- SiO2 on Si(001) (model 3), Si atom (bonded to 3 Si at 2.37 to 2.42 Å; 1.9 Å from the defect's centre; 3.9 Å into the Si from the interface) at a Si vacancy (charge +1; spin moment 1 μB; 4.8 Å into the Si from the interface) in a stack: HSE06 hybrid DFT (remark: one small model of the interface) q_Si (IAO, ground state) -0.02 e